At the PBE0-D3(BJ) level, the gas-phase reaction AuCl → Au + Cl shows a R(Au-Cl_LG) in the reactant, LG = leaving group of 2.212 Å, a Wiberg-Mayer bond order to the leaving group (total) of 0.87, a relaxed bond stiffness (inverse compliance) of the bond being cleaved of 243 N/m, a net Bader charge on the leaving group in the reactant of -0.36 e and an electronic bond dissociation energy without fragment relaxation of 284 kJ mol⁻¹.